Calculations on F_N in an amorphous-HfO2 stack between TiN(001) electrodes carrying 5.2×10¹⁴ additional O per cm² (in the electrode's outer plane at interface 1, at a site bonded to 1 Hf + 5 Ti, 8.6×10¹³ per cm²) with LAK (remark: one site in one model; includes another atom's leaving its site; another form of the defect shifts it differently; includes a wider rearrangement of the stack; only its sign was checked against measurements) yield an electron Schottky barrier shift (positive if the effective work function rises) of -0.43 eV.
With r2SCAN, we obtain for interstitial H in a stack of orthorhombic Hf0.5Zr0.5O2 between TiN(111) electrodes with 5.6 more O per nm² (2.5 Å from the electrode's outer plane at interface 1, 6.3×10¹³ per cm²) (remark: one site in one model; the oxide holds a little charge at the Fermi level; only its sign was checked against measurements) an electron Schottky barrier shift (positive if the effective work function rises) of 0.14 eV.